Computed values

DFT-r2SCAN run on Zr8O2N (space group P-3m1) finished: cell volume per atom = 19 Å3/atom